4H-silicon carbide, S substitutional on C next to a B substitutional on Si (S_C–B_Si), 4H polytype, charge 0, spin 1/2, on the hexagonal site of C and the hexagonal site of Si, about Cs symmetry, nucleus: Si with 4 C at 1.88 to 1.89 Å, 5.65 Å from the atom with the most spin | DD-PBE0 on HSE06 geometries (remark: the cell is far too small for this state; sensitive to the k-mesh; rough, as it's sensitive to the k-mesh; the isotropic part lacks core polarization) | Si-29 contact hyperfine constant: -28.9 MHz | ²⁹Si dipolar hyperfine coupling T (A∥ = a_iso + 2T): -0.83 MHz
diamond cubic silicon (Fd-3m), substitutional Te next to substitutional Al (Te_Si–Al_Si), charge 0, spin 1/2, about C3v symmetry, nucleus: Si with 4 Si at 2.35 to 2.36 Å, 5.77 Å from the atom with the most spin, mean of 3 alike | r²SCAN on HSE06 geometries (remark: the cell is far too small for this state; the isotropic part lacks core polarization) | Si-29 contact hyperfine constant: -21.2 MHz | ²⁹Si dipolar hyperfine coupling T (A∥ = a_iso + 2T): -0.22 MHz
zinc-blende SiGe, Co substitutional on Si (Co_Si), an ordered alloy, charge -1, spin 1, about Cs symmetry, nucleus: Si with 4 Ge at 2.39 to 2.41 Å, 3.96 Å from the atom with the most spin | r²SCAN on HSE06 geometries (remark: the isotropic part lacks core polarization) | Si-29 contact hyperfine constant: -9.47 MHz | ²⁹Si dipolar hyperfine coupling T (A∥ = a_iso + 2T): -1.22 MHz
β-Si3N4 (P63/m), C on N's site next to Si on N's site, charge -1, spin 1/2, on the N site with 3 Si at a mean 1.73 Å and the N site with 3 Si at a mean 1.73 Å, about C1 symmetry, nucleus: Si with 4 N at 1.69 to 1.74 Å, 3.05 Å from the atom with the most spin | PBEsol on HSE06 geometries (remark: this charge is never the stable one; the isotropic part lacks core polarization) | Si-29 contact hyperfine constant: -54.8 MHz | ²⁹Si dipolar hyperfine coupling T (A∥ = a_iso + 2T): -1.99 MHz